Formula & Symmetry & Method & Atomic volume [Å^3/atom] \\
\hline
WMoSe3S & P3m1 & GFN1-xTB (tight binding) & 18.7 \\